Calculated properties

compound & symmetry & case & theory & calculated band gap [eV] & lab value \\
\hline
Al$_3$Cu$_2$ & P$\bar{3}$m1 & - & HSE & 0.00 & - \\
Bi$_2$In$_2$CuAg (110) & F222 & 7.2 Å thin film & HSEsol & 0.00 & - \\
CuPd$_8$ (110) & I4/mmm & 5.8 Å thin film & HISS & 0.00 & - \\
PtNa$_2$I$_6$ & R$\bar{3}$ & 2D form, N = 2 layers & HSE06+D3(BJ) & 2.04 & - \\
ZnCu$_2$SiTe$_4$ & Fmm2 & - & HSE & 1.03 & ZnCu2SiTe4 (tetragonal, I-42m): band gap = 1.47 eV \\
CuPd$_2$Zr (100) & Pmmn & 6.8 Å thin film & vdW-DF3-opt1 & 0.00 & - \\
Hg$_3$SnS$_4$ & P$\bar{4}$3m & - & GW (G0W0 from r²SCAN) & 0.98 & - \\
Ti$_2$ZrSe$_6$ & C2/m & - & r²SCAN+D3(BJ) & 0.00 & - \\